Compound  System  Theory  Shortest Ni–Al bond length between adsorbate and surface [Å]  Shortest adsorbate-surface Ni-Ni bond length [Å]
atomic Ni adsorbed on Al/Ni-terminated NiAl(110) precovered with 5.3 Al(CH3) per nm²  slab cell with a surface area of 0.94 nm²  rev-vdW-DF2  2.31  2.62